Simulation summary

A surface Ru atom (bonded to 3 H and 9 Ru, and to Cl of the adsorbate; 0.1 Å above the adsorbate-free surface's top heavy atom; one of 3 alike) beside adsorbed atomic Cl on Ru(0001) fully covered with fcc-site H (θ = 0.99 nm⁻²) was studied in r2SCAN ΔSCF on r2SCAN+rVV10 geometries, where its core-level Ru 3d5/2 binding energy (from the Fermi level, calibrated to one measured line) equals 279.81 eV, its core-level Ru 3d5/2 binding-energy shift (relative to the substrate's own line) equals -0.19 eV, its initial-state part of the Ru 3d5/2 shift (relative to the substrate's own line) equals -0.10 eV and its final-state (screening) part of the Ru 3d5/2 shift (relative to the substrate's own line) equals -0.09 eV.